According to DLPNO-CCSD(T)/CBS//B3LYP-D4 plus ωB97M-V/SMD solvation, the conversion of HCl + Zr(OH)3(OZrF(OH)2) to ZrFCl(OH)2 + Zr(OH)4 in water (undissociated molecules at 1 mol/L in pure water, no explicit solvent) (remark: checked against only a few measurements) has a Gibbs energy of reaction at 25 °C of -22.6 kJ/mol.

According to ωB97M-V/SMD//B3LYP-D4, the aqueous transformation of the reactants HBr and Al(OH)2(NHAl(OH)2(H2O))(H2O) into the products Al(OH)2(NH2)(H2O) and AlBr(OH)2(H2O) (undissociated molecules at 1 mol/L in pure water, no explicit solvent) (remark: checked against only a few measurements) has a Gibbs energy of reaction at 25 °C of -72.3 kJ/mol and an electronic energy of reaction of -67.0 kJ/mol.

According to DLPNO-CCSD(T)/CBS//B3LYP-D4 plus ωB97M-V/SMD solvation, the aqueous-phase reaction between H2O2 and SiH(OH)(GeH3)2 forming H2O and SiH(OH)(GeH3)(OGeH3) (undissociated molecules at 1 mol/L in pure water, no explicit solvent) (remark: checked against only a few measurements) has a Gibbs energy of reaction at 25 °C of -461.8 kJ/mol.

According to ωB97M-V/SMD//B3LYP-D4, the conversion of H2O2 + Hf(OH)3(OHf(OH)3) to Hf(OH)3(OOH) + Hf(OH)4 in water (undissociated molecules at 1 mol/L in pure water, no explicit solvent) (remark: checked against only a few measurements) has a Gibbs energy of reaction at 25 °C of 2.9 kJ/mol and an electronic energy of reaction of 17.8 kJ/mol.

At the PBE0-D3(BJ)/SMD//B3LYP-D4 level, the aqueous-phase reaction between SiF(OH)2(CH3) and H2O forming CH4 and SiF(OH)3 (undissociated molecules at 1 mol/L in pure water, no explicit solvent) (remark: checked against only a few measurements) shows a Gibbs energy of reaction at 25 °C of -88.8 kJ/mol.

At the LC-ωPBE-D3(BJ)/SMD//B3LYP-D4 level, the aqueous-phase reaction between H2O and GaCl2(NH2)(H2O) forming NH3 and GaCl2(OH)(H2O) (undissociated molecules at 1 mol/L in pure water, no explicit solvent) (remark: checked against only a few measurements) shows a Gibbs energy of reaction at 25 °C of 55.2 kJ/mol.

According to DLPNO-CCSD(T)/CBS//B3LYP-D4 plus ωB97M-V/SMD solvation, the aqueous-phase reaction between Si(OH)(CH3)3 and HF forming CH4 and SiF(OH)(CH3)2 (undissociated molecules at 1 mol/L in pure water, no explicit solvent) (remark: checked against only a few measurements; the continuum hydrates HF too weakly) has a Gibbs energy of reaction at 25 °C of -147.3 kJ/mol.

At the LC-ωPBE-D3(BJ)/SMD//B3LYP-D4 level, the conversion of HF + Ta(O)(OH)2(OTa(O)(OH)2) to Ta(O)F(OH)2 + Ta(O)(OH)3 in water (undissociated molecules at 1 mol/L in pure water, no explicit solvent) (remark: checked against only a few measurements; the continuum hydrates HF too weakly) shows a Gibbs energy of reaction at 25 °C of -27.6 kJ/mol.

According to ωB97M-V/C-PCM//B3LYP-D4, the aqueous reaction CH3COOH + In(OH)2(OIn(OH)2(H2O))(H2O) → In(OH)2(OC(O)(CH3))(H2O) + In(OH)3(H2O) (undissociated molecules at 1 mol/L in pure water, no explicit solvent) (remark: checked against only a few measurements) has a Gibbs energy of reaction at 25 °C of 16.0 kJ/mol.

At the DLPNO-CCSD(T)/CBS//B3LYP-D4 plus ωB97M-V/SMD solvation level, the aqueous-phase reaction between CH3C(O)OOH and GeH3(GeH3) forming CH3COOH and GeH3(OGeH3) (undissociated molecules at 1 mol/L in pure water, no explicit solvent) (remark: checked against only a few measurements) shows a Gibbs energy of reaction at 25 °C of -353.9 kJ/mol.

According to DLPNO-CCSD(T)/CBS//B3LYP-D4 plus ωB97M-V/SMD solvation, the aqueous reaction H3PO4 + SiF2(OH)(NHSiH3) → SiH3(NH2) + SiF2(OH)(OP(O)(OH)2) (undissociated molecules at 1 mol/L in pure water, no explicit solvent) (remark: checked against only a few measurements) has a Gibbs energy of reaction at 25 °C of -12.9 kJ/mol.

At the r2SCAN-D4/SMD//B3LYP-D4 level, the aqueous-phase reaction between HBr and GaCl2(NH2)(H2O) forming NH3 and GaBrCl2(H2O) (undissociated molecules at 1 mol/L in pure water, no explicit solvent) (remark: checked against only a few measurements) shows a Gibbs energy of reaction at 25 °C of -11.5 kJ/mol.

At the r2SCAN-D4/SMD//B3LYP-D4 level, the reaction of Si(OH)(CH3)2(OSi(OH)3) with HF in water to form SiF(OH)(CH3)2 and Si(OH)4 (undissociated molecules at 1 mol/L in pure water, no explicit solvent) (remark: checked against only a few measurements; the continuum hydrates HF too weakly) shows a Gibbs energy of reaction at 25 °C of -41.9 kJ/mol.

According to r2SCAN-D4/SMD//B3LYP-D4, the aqueous-phase reaction between H2O2 and SiH(OH)(SiH3)(SnH3) forming H2O and Si(OH)2(SiH3)(SnH3) (undissociated molecules at 1 mol/L in pure water, no explicit solvent) (remark: checked against only a few measurements) has a Gibbs energy of reaction at 25 °C of -426.5 kJ/mol.

According to r2SCAN-D4/SMD//B3LYP-D4, the aqueous-phase reaction between SiH3F and H2O forming SiH2F(OH) and H2 (undissociated molecules at 1 mol/L in pure water, no explicit solvent) (remark: checked against only a few measurements) has a Gibbs energy of reaction at 25 °C of -91.1 kJ/mol.

According to ωB97M-V/SMD//B3LYP-D4, the aqueous transformation of the reactants HCl and Zn(OH)(OIn(OH)2(H2O))(H2O)2 into the products In(OH)3(H2O) and ZnCl(OH)(H2O)2 (undissociated molecules at 1 mol/L in pure water, no explicit solvent) (remark: checked against only a few measurements) has a Gibbs energy of reaction at 25 °C of -48.4 kJ/mol and an electronic energy of reaction of -24.4 kJ/mol.

At the ωB97M-V/C-PCM//B3LYP-D4 level, the aqueous-phase reaction between HF and GeHF2(GeH3) forming GeHF3 and GeH4 (undissociated molecules at 1 mol/L in pure water, no explicit solvent) (remark: checked against only a few measurements) shows a Gibbs energy of reaction at 25 °C of -27.5 kJ/mol.

At the PBE0-D3(BJ)/SMD//B3LYP-D4 level, the aqueous-phase reaction between H2O and SiCl(SiH3)3 forming HCl and Si(OH)(SiH3)3 (undissociated molecules at 1 mol/L in pure water, no explicit solvent) (remark: checked against only a few measurements) shows a Gibbs energy of reaction at 25 °C of 27.0 kJ/mol.

At the PBE0-D3(BJ)/SMD//B3LYP-D4 level, the aqueous-phase reaction between SiF(OSiH3)3 and H2O2 forming SiF(OOH)(OSiH3)2 and SiH3(OH) (undissociated molecules at 1 mol/L in pure water, no explicit solvent) (remark: checked against only a few measurements) shows a Gibbs energy of reaction at 25 °C of 37.7 kJ/mol.

At the PBE0-D3(BJ)/SMD//B3LYP-D4 level, the aqueous-phase reaction between HF and GeHF(GeH3)2 forming GeF2(GeH3)2 and H2 (undissociated molecules at 1 mol/L in pure water, no explicit solvent) (remark: checked against only a few measurements; the continuum hydrates HF too weakly) shows a Gibbs energy of reaction at 25 °C of -38.7 kJ/mol.

According to DLPNO-CCSD(T)/CBS//B3LYP-D4 plus ωB97M-V/SMD solvation, the aqueous-phase reaction between H2O2 and Ge(SiH3)3(OSiH3) forming H2O and Ge(SiH3)2(OSiH3)2 (undissociated molecules at 1 mol/L in pure water, no explicit solvent) (remark: checked against only a few measurements) has a Gibbs energy of reaction at 25 °C of -445.0 kJ/mol.

According to r2SCAN-D4/SMD//B3LYP-D4, the aqueous reaction H3PO4 + Ti(OH)3(OTi(OH)3) → Ti(OH)3(OP(O)(OH)2) + Ti(OH)4 (undissociated molecules at 1 mol/L in pure water, no explicit solvent) (remark: checked against only a few measurements) has a Gibbs energy of reaction at 25 °C of 2.4 kJ/mol.

At the PBE0-D3(BJ)/SMD//B3LYP-D4 level, the aqueous reaction H2O + SiBr(SiH3)3 → HBr + Si(OH)(SiH3)3 (undissociated molecules at 1 mol/L in pure water, no explicit solvent) (remark: checked against only a few measurements) shows a Gibbs energy of reaction at 25 °C of 33.8 kJ/mol.

According to ωB97M-V/C-PCM//B3LYP-D4, the reaction of [BF(OH)3]⁻ with HF in water to give [BF2(OH)2]⁻ and H2O (undissociated molecules at 1 mol/L in pure water, no explicit solvent) (remark: ωB97M-V favors borates' fluorination far too much, to judge by measurements) has a Gibbs energy of reaction at 25 °C of -57.0 kJ/mol.